First-principles data

When As2IrRuSr (I-4m2, #119) (on the lattice of BaRuIrAs2) is calculated with HISS, the theoretical band gap is 0.0 eV.

When ordered Mg0.5Zn0.5S0.75Te0.25 (P3m1, #156) is calculated with DFT-PBEsol (remark: doubtful: the gap is so narrow that the bands may be crossed or inverted), the theoretical smallest direct gap is 0.064 eV.